First-principles data

According to LDA, MgYCuP$_2$ (Cm) has a calculated energy band gap of 0.2 eV.
According to PET-OMat-S (machine-learned potential), ZrNiSi$_2$ (P4mm) has an elastic-constant Debye temperature T$_D$ of 430.0 K.
According to WC, La2InGe (P4/mmm) has a density of states within about 0.2 eV of the Fermi energy of 0.734 states/eV per atom and a ⟨v$_F$⟩ of 3.381 10⁵ m/s.
According to PET-MAD-S 1.6 (machine-learned potential), Zn$_2$ScPd$_2$ (C2/m) has a mean atomic volume of 16 Å^3/atom.
According to MACE-MPA-0 (machine-learned potential), Au$_2$AgCuIn$_2$ (C2) (remark: without LO-TO splitting) has a highest Γ-point phonon frequency of 192 cm⁻¹.
According to vdW-DF-cx, In2Al2SbAs3 (Cm) (remark: doubtful: the gap is so narrow that the bands may be inverted) has an average electron effective mass of 0.04 m0.
According to AM05, Na$_2$SnF$_6$ (P$\bar{3}$1m) has a calculated energy band gap of 5.4 eV.
As measured, CaH2 (Pnma) has a formation enthalpy of -181.5 kJ/mol, or -0.627 eV/atom (single crystal, 298 K). At the RPA@r²SCAN level, Ni2In-type CaH$_2$ (started as Cmcm) shows an enthalpy of formation of -0.6 eV/atom.